Simulation summary

When monoclinic In3Mg2Zn [Cm] is calculated with DFT-r2SCAN, the imaginary part of the dielectric constant due to interband transitions at 3 eV is 6.4 and the imaginary part of the dielectric constant due to interband transitions at 5 eV is 1.2.

We ran DFT-r2SCAN on tetragonal AlCu4Y5 [P4/mmm] and found that its imaginary part of the dielectric constant due to interband transitions at 3 eV is 9.4 and its imaginary part of the dielectric constant due to interband transitions at 5 eV is 7.6.

When Tb4RhCd [F-43m] is calculated with DFT-r2SCAN, the imaginary part of the dielectric constant due to interband transitions at 3 eV is 13 and the imaginary part of the dielectric constant due to interband transitions at 5 eV is 5.5.

We ran r²SCAN+rVV10 on trigonal Bi2Mg2Y [P-3m1] and found that its imaginary part of the dielectric constant due to interband transitions at 3 eV is 13 and its imaginary part of the dielectric constant due to interband transitions at 5 eV is 9.2.